Crystal & Case & Method & Remark & Hirshfeld-projected local moment on the O impurity atom [Bohr magnetons] \\
\hline
interfacial O in the Ru(0001)/β-Si$_3$N$_4$(0001) coincidence-lattice supercell & most stable site, solute coverage 1 atom per 1.58 nm², 25:3 coincidence cell, 30° rotation, Si$_3$N$_4$ strained 2.6% and 2.6% & r2SCAN & an idealized interface, with no sites tried inside the Si3N4 & 0.00 \\